Computed values

* Rb2LiGaF6 (space group Fm-3m, #225): PET-MAD-S 1.6 (machine-learned potential) bulk modulus 49 GPa
* Mg3MnN2O (space group P4/mmm, #123): DFT-r2SCAN bulk modulus 131 GPa